When Al6Ca2Zn (space group C2/m, monoclinic) is calculated with HSE06, the calculated E_gap is 0.00 eV.
We ran PBEsol on AlMoNiTi (space group Cmm2, orthorhombic) and found that its calculated E_gap is 0.00 eV.
We ran r2SCAN on S2Se2SnTi (space group P3m1, trigonal) (at a pressure of 2 GPa) and found that its calculated E_gap is 0.24 eV.
We ran HSE06 on BiO6SbSr (space group P312, trigonal) (-3% strain applied along the [11-20] axis) and found that its calculated E_gap is 3.43 eV.